Computed values

- t-ZrO2 (001) slab in vacuum (P42/nmc, 6 cation layers), planes indexed using lattice constants 3.6, 3.6, 5.2 Å, after adsorption of 1 NH3 on each face of the 26 Å² cell: r²SCAN+rVV10 (remark: not checked against measurements; the film left that phase as it relaxed, and what it became depends on the search) excess energy per surface area (mean of both faces, relative to the crystal and free NH3 at 0 K) 0.904 J/m², energy relative to the bulk monoclinic (P21/c) phase and free NH3 at 0 K 303.9 meV per cation, energy change from the bare film (per NH3 taken up, negative if favorable) -1.202 eV
- t-HfO2 (110) slab in vacuum (P42/nmc, 4 cation layers), Miller indices refer to a 3.6 × 3.6 × 5.2 Å cell, 2 O per 26 Å² cell on each surface replaced by 2 F each: r²SCAN+rVV10 (remark: not checked against measurements; the film left that phase as it relaxed, and what it became depends on the search) excess energy per surface area (mean of both faces, relative to the crystal and free HF and H2O at 0 K) -1.611 J/m², energy relative to the bulk monoclinic (P21/c) phase and free HF and H2O at 0 K -525.7 meV per cation, magnitude of the difference between its faces' vacuum levels 0.00 eV
- t-Hf0.5Zr0.5O2 (001) slab in vacuum (P42/nmc, 2 cation layers), indexed with a = 3.6 Å, b = 3.6 Å, c = 5.2 Å, Hf and Zr on alternating planes, each surface with 2 × (2 F in place of one O) per 26 Å²: r²SCAN on r²SCAN+rVV10 geometries (remark: not checked against measurements; the film left that phase as it relaxed, and what it became depends on the search) excess energy per surface area (mean of both faces, relative to the crystal and free HF and H2O at 0 K) -1.521 J/m², energy relative to the bulk monoclinic (P21/c) phase and free HF and H2O at 0 K -1103.0 meV per cation, magnitude of the difference between its faces' vacuum levels 0.00 eV
- 3-cation-layer free-standing (0001) slab of hexagonal wurtzite AlN (P63mc), bare, faces named by its polarization as cut: LDA on r²SCAN+rVV10 geometries (remark: not checked against measurements; the film left that phase as it relaxed, and what it became depends on the search) excess energy per surface area (mean of both faces, relative to the crystal) 1.862 J/m², energy relative to the bulk wurtzite (P63mc) phase 645.5 meV per cation, vacuum level at the polarization's positive face minus that at its negative face 0.00 eV
- free-standing (10-10)-cut membrane of corundum-structured Al2O3 (R-3c) comprising 4 cationic layers, pristine surface, indexed using lattice parameters 4.8, 4.8 and 13.0 Å: r²SCAN+rVV10 (remark: not checked against measurements; the film left that phase as it relaxed, and what it became depends on the search) excess energy per surface area (mean of both faces, relative to the crystal) 2.010 J/m², energy relative to the bulk α (corundum, R-3c) phase 965.3 meV per cation, magnitude of the difference between its faces' vacuum levels 0.00 eV